DFT results

crystal & symmetry & system & method & remark & result \\
\hline
Sn5Ge7 & Cm & Si substituting for Ge (site 2 of 7), 7.14% Si & PBEsol+SOC & - & density of states within about 0.4 eV of the Fermi energy 0.114 states/eV per atom \\
AgCu3Au4Sn4 & C2/m & - & PBEsol & - & lowest Γ-point phonon frequency excluding acoustic modes (imaginary reported as negative) 20.58 cm-1 \\
Zr7In & Fm-3m & neutral In vacancy, 32-atom cell, In-rich & HSE06 & doubtful: it includes the strain energy of another functional's geometry & ΔE$_f$ 3.80 eV \\
disilver dichromate (Ag$_2$Cr$_2$O$_7$) & No. 12 & vanadium atom occupying a Cr lattice site, 1 of 6 replaced & r2SCAN+rVV10 & - & substitutional energy -1.25 eV \\
Zn$_4$Cu$_2$Mg & No. 139 & - & PET-OMat-S (machine-learned potential) & - & formation energy -0.08 eV/atom \\
Pt$_4$HfS$_4$Se$_6$ & No. 12 & - & r2SCAN & - & calculated bandgap energy 0.45 eV \\
HgCd$_5$SeTe$_5$ & No. 156 & neutral V$_{Cd}$ defect (site 4 of 5), supercell of 36 atoms & HISS & - & calculated largest energy gap near the Fermi level 0.958 eV; calculated energy gap between occupied and unoccupied states 0.000 eV \\
SnPtMg$_2$ & No. 194 & - & HSE06 & doubtful: it includes the strain energy of another functional's geometry & formation energy -0.66 eV/atom \\
Cs2K2CdAs2 & R-3m & - & PBEsol & - & average electron effective mass 0.27 m_0 \\
GaNb$_6$Ti$_2$B$_7$ & No. 42 & middle dopant pair & HSE06 & - & density of states within about 0.4 eV of the Fermi energy 0.235 states/eV per atom \\
Ru2PtGa3 & P4/mmm & Co substituting for Ru, 1 in 8 & PBEsol & - & density of states within about 0.4 eV of the Fermi energy 0.433 states/eV per atom \\
NiPt$_7$ & No. 225 & Co$_{Ni}$ defect, 1 of 4 replaced & r2SCAN & - & cell length a 7.806 Å; doped-site bond distance d$_{avg}$, averaged over the 12 nearest neighbours 2.754 Å; per-atom volume change ΔV/V$_0$ 0.176 % \\